DFT results

Task: estimate the TPSS result for tetragonal AlCSnY2 (space group P4/mmm).
Answer: density of states within about 0.2 eV of the Fermi level 0.504 states/eV per atom

Q: What does SevenNet-0 (machine-learned potential) give for orthorhombic AuLiNb (space group Cmme) (remark: doubtful: it relaxed to a cell whose proportions differ from the given one's by over 8%)?
A: The lowest optical phonon at the zone centre (negative if imaginary) is 50.72 cm⁻¹.